Computed values

[SOGGA11] Sn2Ir2Mg (space group P-3m1): density of states within about 0.2 eV of the Fermi energy = 0.402 states/eV per atom, Drude plasma energy ħω_p averaged over directions = 5.060 eV, ħω_p,ab = 5.413 eV, c-axis Drude plasma frequency = 4.268 eV, direction-averaged ρλ = 13.41 10⁻¹⁶ Ω m², in-plane ρλ product = 11.58 10⁻¹⁶ Ω m²
[LDA] IrBaGe (space group P4/nmm), -1.5% isotropic strain within the (001) plane: density of states within about 0.2 eV of the Fermi energy = 0.766 states/eV per atom
[LDA] MgCdPb2Sb4 (space group I-4): density of states within about 0.2 eV of the Fermi energy = 0.095 states/eV per atom
[OFR2] Fe2Co (space group I4/mmm): density of states within about 0.2 eV of the Fermi energy = 0.482 states/eV per atom, average Fermi velocity = 4.705 10⁵ m/s, spin polarisation near the Fermi level = -40.66 %, highest spin moment of any atom = 2.686 μB
[LDA (VWN)] FeNi2HgN (space group P4/mmm): density of states within about 0.2 eV of the Fermi energy = 0.915 states/eV per atom, spin polarisation near the Fermi level = -36.34 %, highest spin moment of any atom = 2.014 μB
[r²SCAN] InCa3O (space group Pm-3m), pressure: 4 GPa: density of states within about 0.2 eV of the Fermi energy = 0.658 states/eV per atom, Drude plasma energy ħω_p averaged over directions = 3.823 eV, direction-averaged ρλ = 15.43 10⁻¹⁶ Ω m²
[HSE] Zr2InAs (space group R3m): density of states within about 0.2 eV of the Fermi energy = 0.443 states/eV per atom, average Fermi velocity = 4.334 10⁵ m/s
[HSE] Ga2Al2N3P (space group P3m1), +0.8% uniaxial strain along [1-100]: density of states within about 0.2 eV of the Fermi energy = 0.032 states/eV per atom